Task: estimate the SOGGA11 result for a C substitutional on N (next to 3 Al and 1 Ga) in monoclinic GaAl3N2P2 [Cm, no. 8] (1 in 8).
Answer: energy of substitution 1.0 eV

Task: estimate the BEEF-vdW result for I substituting for S in Zr2PS2 [R-3m] (1 in 14) (remark: doubtful: it includes the strain energy of another functional's geometry).
Answer: energy of substitution 0.5 eV

Task: estimate the DFT (PBEsol) result for Hg substituting for In in InGaP2 [R-3m] (1 in 8).
Answer: energy of substitution 0.5 eV

Q: What does N12 give for Hf substituting for Sn in stannite Cu2HgSnSe4 [I-42m] (1 in 4) (remark: doubtful: it includes the strain energy of another functional's geometry)?
A: The energy of substitution is -1.4 eV.